Computed values

We ran PBE0-D3(BJ)//ωB97X-D3(BJ) on the gas-phase oxidative addition of CH3OH to RuCl2(CO)2 to form RuH(CH3O)Cl2(CO)2 (remark: the same calculation in ωB97M-V missed its lab check on transition metals' reaction enthalpies) and found that its ΔHr(T = 298 K) is 99.6 kJ/mol.
When the gas-phase proton-transfer reaction Al(NH2)Cl2 + NH3 → Al(NH2)2Cl + HCl is calculated with r2SCAN-D4//ωB97X-D3(BJ), the ΔHr(T = 298 K) is 67.2 kJ/mol.